Computed values

rev-vdW-DF2 gives an ordered monolayer of the carboxylic acid C5H10O2 (R-COOH → RCOO* + H*, R = butyl, H* on a surface anion) on uncovered (110) surface of TiO2 with the rutile structure (surface density 2.61 molecules per nm², 1 in each cell) (remark: this kind of calculation missed its lab check; sensitive to the slab's thickness; such tilts were far too large) a tilt of the tails from the surface normal of 85 degrees.
LAK on r²SCAN geometries gives an O atom (bonded to 1 In and 3 Zn; 2.93 Å from the defect) at an O vacancy (charge +2; the missing O was bonded to 1 In and 3 Zn; nearest metals Zn at 2.1 Å, Zn at 2.1 Å, In at 2.5 Å, Zn at 2.8 Å and In at 3.3 Å) in amorphous In-Zn oxide (In:Zn = 1:3) (remark: such values missed their lab check; a learned potential made the glass) a quadrupole coupling C_Q of ¹⁷O of -2.63 MHz.
r2SCAN meta-GGA predicts that an O atom (bonded to 2 Ga and 1 Zn; 2.63 Å from the defect) at an O vacancy with one H 4.6 Å away (charge +1; as H on metal; the missing O was bonded to 1 In and 3 Zn; the metals nearest to the vacant site are Zn at 1.9 Å, Zn at 2.3 Å, In at 2.6 Å, Zn at 2.9 Å and Ga at 3.2 Å) in amorphous InGaZnO4 (cooled at 270 K/ps) (remark: not checked against measurements; a learned potential made the glass; includes a lasting rearrangement of the glass; without the cell's charged background, about 0.2 eV higher per unit of positive charge; with the core hole its sign may differ) has an initial-state O 1s binding-energy shift (relative to its element's mean in the defect-free film) of -0.13 eV and an initial-state O 1s binding-energy shift (relative to the same atom without the defect) of -0.16 eV.
r2SCAN meta-GGA gives the Ag_Mo defect in dimolybdenum carbide (Pbcn) (Δμ_i ≤ 0 and vacancy E_f ≥ 0 as the only bounds on the rich limits, no limits from other compounds) (remark: not checked against measurements) a solution energy (Mo-rich, Ag from bulk Ag) of 2.80 eV and a solution energy (C-rich, Ag from bulk Ag) of 2.55 eV.
r2SCAN meta-GGA gives a Ga atom (bonded to 4 O; 3.19 Å from the defect) at interstitial H (charge -1; as a hydroxyl; nearest metals Zn at 2.1 Å, Zn at 2.3 Å, Zn at 2.4 Å, In at 2.5 Å and In at 2.7 Å) in amorphous mixed oxide of indium, gallium and zinc in the atomic proportions 2:1:3 (remark: such values missed their lab check; a learned potential made the glass; the structure isn't a minimum in HSE06; metals trap two of the electrons, and in HSE06 such forms are almost never as stable as charge +1; includes a lasting rearrangement of the glass) a quadrupole coupling C_Q of ⁷¹Ga of 13.2 MHz and a field-gradient asymmetry η of 0.39.
DFT (PBEsol) gives polar orthorhombic HfO2 (space group 29) with cation-site Sc at 6.25% and compensating O vacancies on 1.56% of the O sublattice (uniform switching with polar-spacer interchange, (111) film, ε_biax = -2%, one quasirandom Hf30Sc2O63 cell) (remark: not checked against measurements) a switching barrier of 61.5 meV per formula unit, an energy of the reversed state relative to the start, with the dopants left in place of 16.9 meV per formula unit and a spontaneous polarization (half the charge switched along c) of 55.3 μC/cm².
r²SCAN+rVV10 gives the band of the O-H stretch of hydrogen-bonded OH bonded to Si (2 modes per cell) at the reacting site before the step Hf-O-H* + SiH(NMe2)3 → Hf-O-SiH(NMe2)2* + HNMe2 (earlier: HfCl4 binds at O-H and loses Cl as HCl, then H2O replaces the grafted group's Cl with OH, releasing HCl (three times)) on low-cristobalite SiO2(101) (single-silanol coverage: 4.9 nm⁻²) (computational cell 1.6 nm² in area) (remark: such values missed their lab check in r2SCAN+rVV10) a harmonic wavenumber of the band's lowest mode of 3331 cm-1, a harmonic wavenumber of the band's highest mode of 3359 cm-1, a harmonic wavenumber (as seen by a field normal to the surface) of 3355 cm-1 and a harmonic wavenumber (as seen by a field parallel to the surface) of 3336 cm-1.
r2SCAN meta-GGA predicts that an O atom (bonded to 3 In; 3.33 Å from the defect) at an O vacancy (charge 0; the missing O was bonded to 2 In and 2 Ga; nearest metals In at 1.9 Å, Ga at 2.1 Å, Ga at 2.2 Å, In at 2.4 Å and Zn at 2.9 Å) in amorphous mixed oxide of indium, gallium and zinc in the atomic proportions 2:1:2 (remark: such values missed their lab check; a learned potential made the glass; it may ionize in a larger cell) has a quadrupole coupling C_Q of ¹⁷O of 5.09 MHz and a field-gradient asymmetry η of 0.08.